Calculated properties

When amorphous In-Sc oxide (In:Sc = 5:1) is calculated with DFT-r2SCAN (remark: a learned potential made the glass; not checked against measurements), the average electron effective mass is 0.254 m₀, the ε∞ is 4.48 and the density is 6.45 g/cm³.

When bond scission in adsorbed WO(N(CH3)2) yielding the adsorbates WO and N(CH3)2 on the W(110) facet is calculated with harmonic transition-state theory on rev-vdW-DF2 (remark: this method missed its lab check on barriers), the 200 °C forward rate constant, log10(k/s⁻¹) is 0.8, the 300 °C forward rate constant, log10(k/s⁻¹) is 3.0, the 400 °C forward rate constant, log10(k/s⁻¹) is 4.5 and the log10 of the reverse rate coefficient in s⁻¹ per surface site at 300 °C, for unit coverages of the reacting species is 9.6.

We ran RPBE//rev-vdW-DF2 on AlH3F adsorbate on Al3Ta(110), Al-terminated (remark: the same calculation in rev-vdW-DF2 missed its lab check; some starts fell apart, so it may be short-lived) and found that its formation energy w.r.t. Al(s) + HF(g) + H2(g) is -1.89 eV.

When a short-circuited MoN(0001)/Hf0.5Zr0.5O2(001)/MoN(0001) capacitor with a polar Pca2_1 film and N-terminated electrodes (tFE = 8 cation layers, ordered alloy, MoN (NiAs type) strained to match the FE, single domain, abrupt electrode/FE interfaces, P = 0 for cubic fluorite) is calculated with RPBE on r2SCAN+rVV10 geometries (remark: the same calculation in HSE06 missed its lab check; the electrode is strained by up to 8.1%; an electrode reconstructed), the Schottky barrier for electrons ΦBn (P away from the contact) is 2.33 eV, the n-type SBH (polarization into the interface) is 2.69 eV, the p-type SBH (polarization away from the interface) is 1.85 eV and the p-type SBH (polarization into the interface) is 1.48 eV.

We ran r2SCAN+rVV10 on GaMe3 adsorbed on diamond(100)-(2×1), with one H on each dimer atom (adsorbed as the whole molecule, 0.99 per square nanometre) and found that its sum of the net atomic Bader charges over the adsorbate is -0.01 e and its ΔE_vac on adsorption is 0.05 eV.

When Hf(NO3)4 adsorbed on β-Si3N4(0001) surface with OH and NH densities of 6.0 and 6.0 nm⁻², respectively (1.50 nm² periodic slab model) is calculated with rev-vdW-DF2//r2SCAN+rVV10 (remark: not checked against measurements; includes a surface proton's move; the slab has a lower form), the energy change on adsorption of the intact molecule (negative if bound) is -1.48 eV.

We ran HSE06 + transition-state theory with a kT/h prefactor on a-ZrO2/a-SiO2 interface with a nearby oxygen vacancy (2.7 Å into the amorphous ZrO2 from interface 1, total charge +1, reaction: H in the O vacancy → the vacancy + H on a nearby anion) (remark: one path at one site in one model; not checked against measurements) and found that its base-10 logarithm of the zero-point-corrected forward rate in s⁻¹ at 125 °C is -23.2 and its base-10 logarithm of the zero-point-corrected forward rate in s⁻¹ at 400 °C is -8.2.

When Zn-Ge co-doped wurtzite AlN with 8.33% Zn and 8.33% Ge on the cation sites (unstressed, disorder represented by a single Al40Zn4Ge4N48 quasirandom cell) is calculated with DFT-PBEsol (remark: the same calculation in r2SCAN+rVV10 missed its lab check), the thickness-extensional coupling factor squared, k_t² is 6.1 %.